Calculated properties

We ran r²SCAN with semicore states on an O atom (bonded to 1 In and 2 Zn at 1.87 to 2.07 Å) in amorphous InGaZnO4 generated with a cooling rate of 3 K/ps (defect-free quenched configuration #1) (remark: such values missed their lab check; a learned potential made the glass) and found that its quadrupole coupling C_Q of ¹⁷O is 3.48 MHz.